DFT results

Within r2SCAN, LiCaAs (P-6m2, No. 187) is found to have an enthalpy of formation of -1.08 eV atom⁻¹.

Within PET-OMat-S (machine-learned potential), NbSn (R-3m) is found to have a relative energy vs. the I4/mmm polymorph of 123.9 meV atom⁻¹.

Within HSE06+D3, C6N12O16 (P2_1/c, No. 14) (at 3 GPa) is found to have a calculated bandgap of 4.01 eV.

Within PBEsol, KClF6 (R-3m, No. 166) (+1.6% biaxial strain in the (11-20) plane) is found to have a strain energy of -0.056 meV atom⁻¹ and an average in-plane normal stress (+ tensile, − compressive) of 0.471 GPa.

Within r2SCAN, Ni3CoCa2 (C2/m, No. 12) (+3.6% uniaxial strain along [010]) is found to have a magnetization M of 0.03 μ_B/atom.

SnTaSi6C4Ge4 (Amm2, No. 38) was studied in optB86b-vdW (remark: doubtful: it includes the strain energy of another functional's geometry), where its enthalpy of formation equals 0.32 eV atom⁻¹.

AlZnAgSc (F-43m, No. 216) (on the lattice of ScCuZnAl) was studied in WC, where its near-Fermi-level density of states (DOS, window half-width ≈ 0.2 eV) equals 0.285 states/eV per atom and its Fermi-surface average of v_F equals 8.099 10⁵ m/s.

PtTlPO6 (P312, No. 149) was studied in MACE-MPA-0 (machine-learned potential), where its lowest zone-centre optic mode frequency (negative when imaginary) equals 93.89 cm-1.